| compound | space group | functional | result |
|---|---|---|---|
| orthorhombic dicobalt arsenide (Co2As) | Amm2, orthorhombic | r2SCAN | net magnetic moment 0.00 μB/atom |
| Sr2PbO4-type cadmium orthostannate | - | r2SCAN | bulk modulus 156 GPa |